We ran r2SCAN+rVV10//rev-vdW-DF2 on the reaction IrO(chd)* → Ir(chd)* + O* on Ir(211) (chd: 1,3-cyclohexadiene) (remark: this method puts whole depositions too far uphill) and found that its ΔrE for separately adsorbed species is -1.02 eV.
When gaseous InCl(OH) (name: chloro(hydroxo)indium) is calculated with binary-encounter-Bethe (BEB) theory on Hartree-Fock orbitals with an ωB97M-V threshold (remark: not checked against measurements), the total cross section for ionization by electron impact at 70 eV is 8.69 Å², the total cross section for ionization by electron impact at 100 eV is 8.60 Å², the total cross section for ionization by electron impact at 200 eV is 7.12 Å², the total cross section for ionization by electron impact at 500 eV is 4.38 Å² and the total cross section for ionization by electron impact at 1000 eV is 2.72 Å².
When O2(ads) on C2H5-precovered Ru(0001) with a C2H5 areal density of 2.9 × 10^14 cm⁻² (A = 1.02 nm²) is calculated with rev-vdW-DF2 (remark: an adsorbed state may be short-lived; it may split as it lands; the search may have missed a lower arrangement of the layer), the minimum adsorbate–surface O–Ru distance is 1.98 Å and the r(O–O) within the adsorbate is 1.43 Å.
When an O atom (bonded to 1 In, 1 Ga and 1 Zn at 1.82 to 2.04 Å) in amorphous InGaZnO4 (cooled at 270 K/ps) (defect-free, quenched sample 3) is calculated with HSE06 on r2SCAN geometries (remark: such values missed their lab check; a learned potential made the glass), the nuclear quadrupole coupling constant C_Q of ¹⁷O is 6.06 MHz.
We ran RPBE//r2SCAN+rVV10 on the reaction Zr(C2H5)* + F* + Zn(C2H5)2(g) → Zr(C2H5)2* + ZnF(C2H5)(g) at a top Zr atom (originally bonded to 6 F) on β-ZrF4 (-111) surface (cell area 1.80 nm²) (remark: not checked against measurements) and found that its energy change on ligand uptake is 1.77 eV.
We ran r2SCAN on W migration by the vacancy mechanism in NbN (P-6m2) (on Nb's site, paired with a vacancy of Nb) (remark: this method missed its lab check) and found that its activation energy of diffusion at a fixed vacancy concentration is 3.15 eV.
We ran ωB97M-V/SMD//B3LYP-D4 with no outer waters on Hf(NH3)(OH)2(H2O)5²⁺ (aq) (singlet complex with a dodecahedral structure) and found that its orbital energy of the HOMO is -10.912 eV, its E(LUMO) (may correspond to a diffuse state) is 0.379 eV, its implicit-solvent free energy of solvation is -962.2 kJ mol⁻¹ and its dipole moment about the center of mass is 14.27 D.
When Ni on C's site in C (Fd-3m) (in the growth that favours it most, with chemical potentials relative to the elements of 0 eV for Ni and 0.12 eV for C) is calculated with r2SCAN with HSE06 band edges (remark: an unsure finite-size correction; not checked against measurements), the ΔEf(q = +2) with the Fermi energy at the VBM is 5.50 eV.